DFT results

Compound & Space group & Case & Theory & First inflection of the Li K edge with a whole hole [eV] & First peak of the Li K edge with a whole hole [eV] & Cross-section at the first peak of the Li K edge with a whole hole [Mb] & Tallest peak of the Li K edge with a whole hole [eV] \\
\hline
Rb$_2$LiAlF$_6$ & R$\bar{3}$m & element: Li, hole: whole & r2SCAN, with a whole hole & 61.80 & 62.30 & 27.13 & 62.30 \\
cubic K$_2$LiAlF$_6$ & Fm$\bar{3}$m & element: Li, hole: whole & r2SCAN, with a whole hole & 62.10 & 62.50 & 26.70 & 62.50 \\